optB88-vdW run on ordered TiSi₀.₅Ge₀.₅ [#12] finished: volume = 15.7 Å³/atom
PBE run on Ni₃Ag₃Sn₂ [#6], +3.6% biaxial strain in the (001) plane, other dimensions held finished: density of states within about 0.2 eV of the Fermi level = 0.533 states/eV per atom, energy relative to the unstrained cell = 24.93 meV/atom, mean in-plane stress, positive in tension = 6.169 GPa
SCAN run on ordered MoS₁.₅Se₀.₅, sheet, +2% biaxial strain in its plane (remark: doubtful) finished: ionization energy = 6.08 eV
PBE run on ordered SbTa₀.₅Nb₀.₅Te₄, sheet (remark: doubtful: it includes the strain energy of another functional's geometry) finished: formation energy = -0.09 eV/atom
PBE run on K2IBr [P4/mmm] finished: shear modulus (Hill average) = 5.42 GPa, Young's modulus (Hill average) = 14.41 GPa, elastic constant C11 = 36.03 GPa, elastic constant C12 = 3.02 GPa, elastic constant C13 = 3.52 GPa
MACE-MPA-0 (machine-learned potential) run on NiAs-type VS finished: formation energy = -0.86 eV/atom; vs expt.: formation enthalpy = -188 kJ/mol (B8, 298 K)
PBEsol run on Ge2N2O [Cmc21] finished: hole mass (harmonic mean over directions) = 1.552 m_e
PW91 run on Li₂NbBiO₆ [#146] (remark: doubtful: it includes the strain energy of another functional's geometry) finished: formation energy = -1.88 eV/atom
PBEsol run on Ni2AgInBi [P3m1] finished: density of states within about 0.2 eV of the Fermi level = 0.358 states/eV per atom
WC run on AlB2-type YB₂, +2.4% biaxial strain in the (0001) plane finished: density of states within about 0.2 eV of the Fermi level = 0.316 states/eV per atom, mean Fermi velocity = 6.021 10⁵ m/s
r2SCAN run on ordered Mg₀.₂Hg₀.₈S [#82], +3% uniaxial strain along [110], other dimensions held (remark: doubtful) finished: computed band gap = 0.47 eV
HSE06@PBE run on PbHgBr₄, sheet finished: ionization energy = 7.29 eV